Simulation summary

| compound | symmetry | case | theory | mean radial displacement of the defect's first coordination shell (positive outward) [angstrom] | max. displacement of host atoms [angstrom] |
|---|---|---|---|---|---|
| monoclinic B1 Ga1 In2 P4 | Pm, No. 6 | neutral antisite Ga on the In sublattice (Ga_In) (site 1 of 2), 32-atom supercell | r2SCAN | -0.126 | 0.148 |